We ran PW91 on nickel monosilicide(100) surface (No. 59) (t_film = 9.0 Å) (remark: doubtful: it includes the strain energy of another functional's geometry) and found that its specific surface energy is 1.43 J m-2.

When Vac(Cu) (q = 0) in red copper oxide (No. 224) (in the oxygen-rich limit, using a cell of 24 atoms) is calculated with r2SCAN+D3(BJ) (remark: doubtful: it includes the strain energy of another functional's geometry), the ΔE_f is -0.10 eV.